According to DFT (r2SCAN), RbCuH₂ (space group C2/c) (temperature: 600, doping: 21) has a Fermi surface complexity factor at an electron concentration of 10²¹ cm⁻³ and 600 K of 1.5, an n-type PF_best/PF_worst at 600 K and the optimal doping for the best axis of 2.7, a hole complexity factor at 600 K and p = 10²¹ cm⁻³ of 2.9 and a p-type PF_best/PF_worst at 600 K and the optimal doping for the best axis of 34.2.
At the DFT (r2SCAN) level, cubic K2LiAlF6 (space group Fm-3m) shows a calculated band gap Eg of 8.89 eV.
According to DFT (r2SCAN), LiCe₂HO₃ (space group Immm) (remark: the magnetic order is undecided) has a net spin moment of 0.00 μ_B/atom.
According to r2SCAN+rVV10, Ti₃P (space group I4̄) has a mean atomic volume of 15.3 A^3/atom.
At the DFT (r2SCAN) level, CsLaHg₄ (space group P6/mmm) shows a mean atomic volume of 33.4 A^3/atom.
Measurements on GeTe (R3m) find a density of 6.2 g/cm³ (approximate). At the r2SCAN+D4 level, GeTe (space group Pnma) shows a ρ of 5.79 g/cc and an energy relative to competing phases of 47 meV/atom.
According to G₀W₀@r2SCAN, before the exciton, Cs₂(NO₃)F (space group Cm) has a calculated QP gap Eg (G₀W₀, no e–h interaction) of 7.90 eV.
At the hybrid DFT (HSE06) level, YAcCF₂ (space group P3m1) shows a calculated band gap Eg of 1.87 eV.